At the PET-OMat-S (machine-learned potential) level, Nb$_4$GePN$_2$ (space group P$\bar{6}$m2, hexagonal) shows a lowest optical phonon at the zone centre (negative if imaginary) of 94.35 cm⁻¹.